First-principles data

- ordered In<sub>0.2</sub>Ga<sub>0.8</sub>Sb (R3m): LDA volume per atom 29.0 Å3/atom